According to GGA-PBEsol, a neutral O vacancy defect (VO) (site 3 of 3) in Eu2SO6 [C2/c] (36-atom cell, from the pure elements) has an E_form of 2.01 eV.
According to DFT-LDA, a neutral S-on-Ge antisite (site 1 of 4) in SnGe4S2Te3 [Cm] (30-atom cell, from the pure elements) has an E_form of 1.01 eV.
At the HSE level, a neutral Ag vacancy defect (VAg) in Sc3Pt2Ag3 [P31m] (24-atom cell, from the pure elements) (remark: doubtful: it includes the strain energy of another functional's geometry) shows an E_form of 1.22 eV.
At the GGA-PBEsol level, a neutral Ag vacancy defect (VAg) (site 1 of 5) in Ag12Zn3Ga [P4/mmm] (32-atom cell, from the pure elements) shows an E_form of 0.77 eV.
According to PET-MAD-S 1.6 (machine-learned potential), a neutral Pb-on-S antisite in Pb6S2SeTe3 [C2/m] (36-atom cell, from the pure elements) has an E_form of 2.40 eV.
At the r2SCAN+rVV10 level, a neutral Se vacancy (site 1 of 3) in Mo4S2Se3Te3 [P1] (24-atom cell, from the pure elements) shows an E_form of 3.17 eV.
According to PET-OMat-S (machine-learned potential), a neutral Si-on-Pt antisite defect (SiPt) in EuPt2Si2 [Fmmm] (30-atom cell, from the pure elements) has an E_form of 1.63 eV.
At the MS0 level, a neutral Te vacancy (next to 2 Cd and 2 Zn) in Cd3ZnS3Te [P1] (32-atom cell, from the pure elements) (remark: doubtful: it includes the strain energy of another functional's geometry) shows an E_form of 2.43 eV.